Within RPBE//rev-vdW-DF2, the reaction CH2CHCHCH2O* + O* → CH2CHCHCHO* + OH* on Rh(111) (remark: a lower path, on which other bonds change too, may exist; only an estimate, as no saddle converged) is found to have an activation barrier from reactants adsorbed at infinite separation of 1.30 eV.
the reaction TiF4* + SiI3* → TiF3* + SiFI3* on Si-terminated C49-TiSi2(021) (axes a < c < b) was studied in r2SCAN+rVV10//rev-vdW-DF2 (remark: the same calculation in rev-vdW-DF2 missed its lab check; the surface itself rearranges; an adsorbate has partly split; further bonds break past the saddle), where its activation barrier from reactants adsorbed at infinite separation equals 0.25 eV.